DFT results

Task: estimate the r²SCAN result for Bi2RuOsO8 (P-1).
Answer: net magnetization 0.00 μB/atom

Task: estimate the r2SCAN+U result for Mn2FeO3 (C2/c).
Answer: ρ 5.52 g cm⁻³ and energy above the lowest-energy combination of other phases 16 meV atom⁻¹